Calculated properties

With GGA-PBEsol, we obtain for Ta4Rh3 in P6/mmm, #191 (remark: doubtful: the average over energy may be far from the value at the Fermi level itself, and can even change the other way) a density of states within about 0.4 eV of the Fermi level of 0.761 states/eV per atom.
Calculations on Nb4Ir5 in I4/mmm, #139 with GGA-PBEsol yield a density of states within about 0.4 eV of the Fermi level of 0.720 states/eV per atom.